Simulation summary

Formula; System; Method; Result
reaction intermediate for cleavage of the Al–N bond in AlCl₂(H₂O)-NHAl(OH)₂(H₂O) (AlN cluster model) by HF in aqueous solution; "3 further explicit waters, etchant at 1 mol/L, a path on which the metal first binds the new group; at this point: with the bond whole and a new group other than water on the metal"; ωB97M-V/SMD//B3LYP-D4; "Al-N Wiberg bond order (bond to the leaving group) 0.43; intrinsic atomic orbital charge on the central Al 1.24 e; intrinsic atomic orbital charge on the leaving N -1.03 e; Al-F Wiberg bond order (new bond) 0.43"
the intermediate in the aqueous cleavage of the Al-N bond of Al(NH2)2(NH3)-NHAl(NH2)2(NH3) (a cluster model of AlN) by HF2⁻; "3 further explicit waters, etchant at 1 mol/L, a path on which the metal first binds the new group; at this point: with the bond whole and a new group other than water on the metal"; ωB97M-V/SMD//B3LYP-D4; "Al-N Wiberg bond order (bond to the leaving group) 0.41; intrinsic atomic orbital charge on the central Al 1.38 e; intrinsic atomic orbital charge on the leaving N -1.00 e"
the transition state in the aqueous cleavage of the Al-N bond of AlF2(H2O)-NHAl(OH)2(H2O) (a cluster model of AlN) by OH⁻; "3 further explicit waters, etchant at 1 mol/L, hydrolysis; at this point: Al-N breaks"; ωB97M-V/SMD//B3LYP-D4; "Al-N Wiberg bond order (bond to the leaving group) 0.09; intrinsic atomic orbital charge on the central Al 1.56 e; intrinsic atomic orbital charge on the leaving N -1.09 e"